crystal, system, method, remark, result
In2O3 (Ia-3) with Ge on 3.12% of the In sites (9.5×10²⁰ cm⁻³), "periodic array of neutral dopants, site beside 6 O, at the undoped r2SCAN lattice, site symmetry -3, no spin-orbit coupling", HSE06 on r²SCAN geometries, "this method missed its lab check; another form is close in energy, and other methods may prefer it", "absorption-edge blueshift of the pristine host in the rigid-band approximation (RBA) at equivalent electron doping 1.213 eV; Drude effective mass of the dopant-free host with as many conduction electrons, modelled with rigid bands 0.375 m_0; unscreened intraband plasma energy ħω_p of the dopant-free host with the Fermi level rigidly shifted to the same electron density 1.87 eV"
GaN (P63mc) with Ge on 6.25% of the Ga sites (2.7×10²¹ cm⁻³), "periodic array of neutral dopants, at the undoped r2SCAN lattice, no spin-orbit coupling", LAK on r²SCAN geometries, the same calculation in HSE06 missed its lab check, "absorption-edge blueshift of the pristine host in the rigid-band approximation (RBA) at equivalent electron doping 2.174 eV; Drude effective mass of the dopant-free host with as many conduction electrons, modelled with rigid bands 0.626 m_0; unscreened intraband plasma energy ħω_p of the dopant-free host with the Fermi level rigidly shifted to the same electron density 2.46 eV"
"Mg-doped InAs (F-43m, 6.6×10²⁰ cm⁻³, 3.7% of In sites substituted)", "periodic array of neutral dopants, at the undoped r2SCAN+rVV10 lattice, no spin-orbit coupling", r2SCAN, the same calculation in HSE06 missed its lab check, absorption-edge blueshift 0.496 eV; optical effective mass of holes m*_opt 0.498 m_0; unscreened free-carrier plasma energy 1.35 eV
InGaZnO4 (R3m) with Si on 6.25% of the Ga sites (7.7×10²⁰ cm⁻³), "crystal with Ga and Zn in separate layers, periodic array of neutral dopants, at the undoped r2SCAN lattice, no spin-orbit coupling", r2SCAN, the same calculation in HSE06 missed its lab check, "absorption-edge blueshift of the pristine host in the rigid-band approximation (RBA) at equivalent electron doping 1.005 eV; Drude effective mass of the dopant-free host with as many conduction electrons, modelled with rigid bands 0.391 m_0; unscreened intraband plasma energy ħω_p of the dopant-free host with the Fermi level rigidly shifted to the same electron density 1.64 eV"
"0.463 at.% In-substituted Ge (Fd-3m, impurity density 2.0×10²⁰ cm⁻³)", "periodic array of neutral dopants, at the undoped r2SCAN lattice, no spin-orbit coupling, conduction band edge taken at L", r2SCAN, the same calculation in HSE06 missed its lab check, "Burstein–Moss shift ΔE_BM (undoped host, rigid bands, same hole concentration) 0.346 eV; optical effective mass m*_opt (undoped host, rigid bands, same hole concentration) 0.260 m_0; unscreened plasma energy of the undoped host in the rigid-band approximation at the same hole concentration 1.04 eV"
SnO2 (P42/mnm) with Cl on 3.12% of the O sites (1.7×10²¹ cm⁻³), "periodic array of neutral dopants, at the undoped r2SCAN lattice, site symmetry mm2, no spin-orbit coupling", r2SCAN, "the same calculation in HSE06 missed its lab check; another form is close in energy, and other methods may prefer it", "absorption-edge blueshift of the pristine host in the rigid-band approximation (RBA) at equivalent electron doping 1.818 eV; Drude effective mass of the dopant-free host with as many conduction electrons, modelled with rigid bands 0.454 m_0; unscreened intraband plasma energy ħω_p of the dopant-free host with the Fermi level rigidly shifted to the same electron density 2.29 eV"
"S-doped GaAs (F-43m, 6.9×10²⁰ cm⁻³, 3.12% of As sites substituted)", "periodic array of neutral dopants, at the undoped r2SCAN lattice, no spin-orbit coupling", HSE06 on r²SCAN geometries, this method missed its lab check; the sampled k-points may miss some valleys, blue shift of the absorption edge of the undoped host at the same electron concentration in jellium 0.771 eV; electron optical mass in the jellium-doped pure host at equal carrier density 0.194 m_0; bare plasma frequency ω_p of the dopant-free host with equally many electrons in jellium 2.21 eV
InGaZnO4 (R3m) with Sc on 25% of the Zn sites (3.1×10²¹ cm⁻³), "crystal with Ga and Zn in separate layers, periodic array of neutral dopants, at the undoped r2SCAN lattice, no spin-orbit coupling", HSE06 on r²SCAN geometries, this method missed its lab check, "absorption-edge blueshift of the pristine host in the rigid-band approximation (RBA) at equivalent electron doping 2.012 eV; Drude effective mass of the dopant-free host with as many conduction electrons, modelled with rigid bands 0.637 m_0; unscreened intraband plasma energy ħω_p of the dopant-free host with the Fermi level rigidly shifted to the same electron density 2.58 eV"
germanium (space group Fd-3m) with a substitutional arsenic concentration of 1.4×10²¹ atoms/cm³ (3.12 at.%), "periodic array of neutral dopants, at the undoped r2SCAN lattice, no spin-orbit coupling, conduction band edge taken at L", LAK on r²SCAN geometries, the same calculation in HSE06 missed its lab check; the sampled k-points may miss some valleys, blue shift of the absorption edge of the undoped host at the same electron concentration in jellium 0.470 eV; electron optical mass in the jellium-doped pure host at equal carrier density 0.214 m_0; bare plasma frequency ω_p of the dopant-free host with equally many electrons in jellium 2.97 eV
"Te-doped InAs (F-43m, 5.6×10²⁰ cm⁻³, 3.12% of As sites substituted)", "periodic array of neutral dopants, at the undoped r2SCAN+rVV10 lattice, no spin-orbit coupling", TASK on r²SCAN geometries, the same calculation in HSE06 missed its lab check; the sampled k-points may miss some valleys, blue shift of the absorption edge of the undoped host at the same electron concentration in jellium 1.363 eV; electron optical mass in the jellium-doped pure host at equal carrier density 0.261 m_0; bare plasma frequency ω_p of the dopant-free host with equally many electrons in jellium 1.71 eV
crystalline InGaZnO₄ (R3m) at a substitutional Si doping level of 1.4×10²¹/cm³ (Ga-site fraction 11.1%), "crystal with Ga and Zn in separate layers, periodic array of neutral dopants, at the undoped r2SCAN lattice, no spin-orbit coupling", LAK on r²SCAN geometries, the same calculation in HSE06 missed its lab check, "absorption-edge blueshift of the pristine host in the rigid-band approximation (RBA) at equivalent electron doping 1.323 eV; Drude effective mass of the dopant-free host with as many conduction electrons, modelled with rigid bands 0.466 m_0; unscreened intraband plasma energy ħω_p of the dopant-free host with the Fermi level rigidly shifted to the same electron density 2.01 eV"
"1.85 at.% Al-substituted Ge (Fd-3m, impurity density 8.1×10²⁰ cm⁻³)", "periodic array of neutral dopants, at the undoped r2SCAN lattice, no spin-orbit coupling, conduction band edge taken at L", TASK on r²SCAN geometries, the same calculation in HSE06 missed its lab check, absorption-edge blueshift 0.709 eV; optical effective mass of holes m*_opt 0.278 m_0; unscreened free-carrier plasma energy 2.00 eV
"Mg-doped InP (F-43m, 6.1×10²⁰ cm⁻³, 3.12% of In sites substituted)", "periodic array of neutral dopants, at the undoped r2SCAN+rVV10 lattice, no spin-orbit coupling", r2SCAN, the same calculation in HSE06 missed its lab check, "Burstein–Moss shift ΔE_BM (undoped host, rigid bands, same hole concentration) 0.324 eV; optical effective mass m*_opt (undoped host, rigid bands, same hole concentration) 0.512 m_0; unscreened plasma energy of the undoped host in the rigid-band approximation at the same hole concentration 1.28 eV"
crystalline InGaZnO₄ (R3m) at a substitutional Hf doping level of 3.1×10²¹/cm³ (In-site fraction 25%), "crystal with Ga and Zn in separate layers, periodic array of neutral dopants, at the undoped r2SCAN lattice, no spin-orbit coupling", TASK on r²SCAN geometries, the same calculation in HSE06 missed its lab check, "absorption-edge blueshift of the pristine host in the rigid-band approximation (RBA) at equivalent electron doping 1.906 eV; Drude effective mass of the dopant-free host with as many conduction electrons, modelled with rigid bands 0.655 m_0; unscreened intraband plasma energy ħω_p of the dopant-free host with the Fermi level rigidly shifted to the same electron density 2.54 eV"
ZnO (P63mc) with Ga on 6.25% of the Zn sites (2.6×10²¹ cm⁻³), "periodic array of neutral dopants, at the undoped r2SCAN lattice, no spin-orbit coupling", TASK on r²SCAN geometries, the same calculation in HSE06 missed its lab check, "absorption-edge blueshift of the pristine host in the rigid-band approximation (RBA) at equivalent electron doping 1.948 eV; Drude effective mass of the dopant-free host with as many conduction electrons, modelled with rigid bands 0.559 m_0; unscreened intraband plasma energy ħω_p of the dopant-free host with the Fermi level rigidly shifted to the same electron density 2.55 eV"
C2/m β-Ga₂O₃ with 4.17% Ce-for-Ga substitution (1.6×10²¹ dopants per cm³), "periodic array of neutral dopants, site beside 6 O, at the undoped r2SCAN lattice, site symmetry m, no spin-orbit coupling", TASK on r²SCAN geometries, "the same calculation in HSE06 missed its lab check; dopant states pin the Fermi level, so the carrier count is an estimate", "absorption-edge blueshift of the pristine host in the rigid-band approximation (RBA) at equivalent electron doping 0.338 eV; Drude effective mass of the dopant-free host with as many conduction electrons, modelled with rigid bands 0.341 m_0; unscreened intraband plasma energy ħω_p of the dopant-free host with the Fermi level rigidly shifted to the same electron density 0.801 eV"
F-43m phase of InP with Ge-for-P substitution at 6.25% of the P positions (doping level 1.2×10²¹ cm⁻³), "periodic array of neutral dopants, at the undoped r2SCAN+rVV10 lattice, no spin-orbit coupling", LAK on r²SCAN geometries, the same calculation in HSE06 missed its lab check, absorption-edge blueshift 0.223 eV
InAs (F-43m) with S on 6.25% of the As sites (1.1×10²¹ cm⁻³), "periodic array of neutral dopants, at the undoped r2SCAN+rVV10 lattice, no spin-orbit coupling", LAK on r²SCAN geometries, the same calculation in HSE06 missed its lab check, "absorption-edge blueshift of the pristine host in the rigid-band approximation (RBA) at equivalent electron doping 1.425 eV; Drude effective mass of the dopant-free host with as many conduction electrons, modelled with rigid bands 0.270 m_0; unscreened intraband plasma energy ħω_p of the dopant-free host with the Fermi level rigidly shifted to the same electron density 2.38 eV"
crystalline InGaZnO₄ (R3m) at a substitutional Si doping level of 3.1×10²¹/cm³ (In-site fraction 25%), "crystal with Ga and Zn in separate layers, periodic array of neutral dopants, at the undoped r2SCAN lattice, no spin-orbit coupling", HSE06 on r²SCAN geometries, this method missed its lab check, "absorption-edge blueshift of the pristine host in the rigid-band approximation (RBA) at equivalent electron doping 2.012 eV; Drude effective mass of the dopant-free host with as many conduction electrons, modelled with rigid bands 0.637 m_0; unscreened intraband plasma energy ħω_p of the dopant-free host with the Fermi level rigidly shifted to the same electron density 2.58 eV"
"Te-doped InAs (F-43m, 6.6×10²⁰ cm⁻³, 3.7% of As sites substituted)", "periodic array of neutral dopants, at the undoped r2SCAN+rVV10 lattice, no spin-orbit coupling", TASK on r²SCAN geometries, the same calculation in HSE06 missed its lab check; the sampled k-points may miss some valleys, blue shift of the absorption edge of the undoped host at the same electron concentration in jellium 1.383 eV; electron optical mass in the jellium-doped pure host at equal carrier density 0.263 m_0; bare plasma frequency ω_p of the dopant-free host with equally many electrons in jellium 1.86 eV
InGaZnO4 (R3m) with Zr on 25% of the Zn sites (3.1×10²¹ cm⁻³), "crystal with Ga and Zn in separate layers, periodic array of neutral dopants, at the undoped r2SCAN lattice, no spin-orbit coupling", r2SCAN, the same calculation in HSE06 missed its lab check, "absorption-edge blueshift of the pristine host in the rigid-band approximation (RBA) at equivalent electron doping 2.686 eV; Drude effective mass of the dopant-free host with as many conduction electrons, modelled with rigid bands 0.797 m_0; unscreened intraband plasma energy ħω_p of the dopant-free host with the Fermi level rigidly shifted to the same electron density 3.26 eV"
P42/mnm phase of SnO₂ containing 1.1×10²¹ tantalum atoms per cm³ in place of 4.17% of its tin atoms, "periodic array of neutral dopants, at the undoped r2SCAN lattice, no spin-orbit coupling", r2SCAN, the same calculation in HSE06 missed its lab check, "absorption-edge blueshift of the pristine host in the rigid-band approximation (RBA) at equivalent electron doping 1.486 eV; Drude effective mass of the dopant-free host with as many conduction electrons, modelled with rigid bands 0.405 m_0; unscreened intraband plasma energy ħω_p of the dopant-free host with the Fermi level rigidly shifted to the same electron density 1.98 eV"
"Si-doped β-Ga₂O₃ (C2/m, 1.67% of Ga sites substituted, 6.3×10²⁰ cm⁻³)", "periodic array of neutral dopants, site beside 4 O, at the undoped r2SCAN lattice, no spin-orbit coupling", LAK on r²SCAN geometries, the same calculation in HSE06 missed its lab check, "absorption-edge blueshift of the pristine host in the rigid-band approximation (RBA) at equivalent electron doping 0.828 eV; Drude effective mass of the dopant-free host with as many conduction electrons, modelled with rigid bands 0.393 m_0; unscreened intraband plasma energy ħω_p of the dopant-free host with the Fermi level rigidly shifted to the same electron density 1.49 eV"
GaN (P63mc) with Ge on 2.78% of the Ga sites (1.2×10²¹ cm⁻³), "periodic array of neutral dopants, at the undoped r2SCAN lattice, no spin-orbit coupling", TASK on r²SCAN geometries, the same calculation in HSE06 missed its lab check, "absorption-edge blueshift of the pristine host in the rigid-band approximation (RBA) at equivalent electron doping 1.516 eV; Drude effective mass of the dopant-free host with as many conduction electrons, modelled with rigid bands 0.445 m_0; unscreened intraband plasma energy ħω_p of the dopant-free host with the Fermi level rigidly shifted to the same electron density 1.95 eV"
"Si-doped InAs (F-43m, 5.6×10²⁰ cm⁻³, 3.12% of As sites substituted)", "periodic array of neutral dopants, at the undoped r2SCAN+rVV10 lattice, no spin-orbit coupling", HSE06 on r²SCAN geometries, this method missed its lab check, "Burstein–Moss shift ΔE_BM (undoped host, rigid bands, same hole concentration) 0.387 eV; optical effective mass m*_opt (undoped host, rigid bands, same hole concentration) 0.450 m_0; unscreened plasma energy of the undoped host in the rigid-band approximation at the same hole concentration 1.30 eV"
InAs (F-43m) with Si on 1.56% of the In sites (2.8×10²⁰ cm⁻³), "periodic array of neutral dopants, at the undoped r2SCAN+rVV10 lattice, no spin-orbit coupling", TASK on r²SCAN geometries, the same calculation in HSE06 missed its lab check, "absorption-edge blueshift of the pristine host in the rigid-band approximation (RBA) at equivalent electron doping 1.230 eV; Drude effective mass of the dopant-free host with as many conduction electrons, modelled with rigid bands 0.255 m_0; unscreened intraband plasma energy ħω_p of the dopant-free host with the Fermi level rigidly shifted to the same electron density 1.23 eV"
"0.781 at.% B-substituted Ge (Fd-3m, impurity density 3.4×10²⁰ cm⁻³)", "periodic array of neutral dopants, at the undoped r2SCAN lattice, no spin-orbit coupling, conduction band edge taken at L", r2SCAN, the same calculation in HSE06 missed its lab check, optical bandgap increase of the undoped host with as many holes in a homogeneous neutralizing background 0.425 eV; optical effective mass of the undoped host with the same number of holes in a jellium background 0.267 m_0; unscreened plasma energy of the pristine host with as many holes and a uniform compensating background charge 1.33 eV
"W-substituted SnO₂ (P42/mnm, 2.08% of the Sn sublattice, dopant concentration 5.7×10²⁰ cm⁻³)", "periodic array of neutral dopants, at the undoped r2SCAN lattice, no spin-orbit coupling", TASK on r²SCAN geometries, "the same calculation in HSE06 missed its lab check; dopant states pin the Fermi level, so the carrier count is an estimate", "absorption-edge blueshift of the pristine host in the rigid-band approximation (RBA) at equivalent electron doping 0.834 eV; Drude effective mass of the dopant-free host with as many conduction electrons, modelled with rigid bands 0.344 m_0; unscreened intraband plasma energy ħω_p of the dopant-free host with the Fermi level rigidly shifted to the same electron density 1.35 eV"
C2/m β-Ga₂O₃ with 8.33% Sn-for-Ga substitution (3.2×10²¹ dopants per cm³), "periodic array of neutral dopants, site beside 6 O, at the undoped r2SCAN lattice, site symmetry m, no spin-orbit coupling", LAK on r²SCAN geometries, the same calculation in HSE06 missed its lab check, "absorption-edge blueshift of the pristine host in the rigid-band approximation (RBA) at equivalent electron doping 1.893 eV; Drude effective mass of the dopant-free host with as many conduction electrons, modelled with rigid bands 0.587 m_0; unscreened intraband plasma energy ħω_p of the dopant-free host with the Fermi level rigidly shifted to the same electron density 2.73 eV"
GaN (P63mc) at a doping level of 2.7×10²¹ cm⁻³ (6.25% substitution of Ga by Mg), "periodic array of neutral dopants, at the undoped r2SCAN lattice, no spin-orbit coupling", TASK on r²SCAN geometries, the same calculation in HSE06 missed its lab check; the Fermi level is uncertain, absorption-edge blueshift 0.343 eV
germanium-doped P6₃mc GaN with 1.39% substitution on the gallium sublattice (6.1×10²⁰ dopant atoms/cm³), "periodic array of neutral dopants, at the undoped r2SCAN lattice, no spin-orbit coupling", LAK on r²SCAN geometries, the same calculation in HSE06 missed its lab check, "absorption-edge blueshift of the pristine host in the rigid-band approximation (RBA) at equivalent electron doping 1.049 eV; Drude effective mass of the dopant-free host with as many conduction electrons, modelled with rigid bands 0.373 m_0; unscreened intraband plasma energy ħω_p of the dopant-free host with the Fermi level rigidly shifted to the same electron density 1.50 eV"
C2/m β-Ga₂O₃ with 4.17% Zr-for-Ga substitution (1.6×10²¹ dopants per cm³), "periodic array of neutral dopants, site beside 6 O, at the undoped r2SCAN lattice, site symmetry m, no spin-orbit coupling", LAK on r²SCAN geometries, the same calculation in HSE06 missed its lab check, "absorption-edge blueshift of the pristine host in the rigid-band approximation (RBA) at equivalent electron doping 1.350 eV; Drude effective mass of the dopant-free host with as many conduction electrons, modelled with rigid bands 0.483 m_0; unscreened intraband plasma energy ħω_p of the dopant-free host with the Fermi level rigidly shifted to the same electron density 2.13 eV"